- Al₂GeTe (I-42d): r2SCAN+rVV10 bulk modulus 57 GPa
- Ac₄Pt₃Te (P6₃/mmc): r²SCAN bulk modulus 64 GPa
- ordered Cd₀.₅Zn₀.₅S (P-4m2): r²SCAN bulk modulus 69 GPa
- In₁₆CAs₁₅ (I-43m): r2SCAN+rVV10 bulk modulus 62 GPa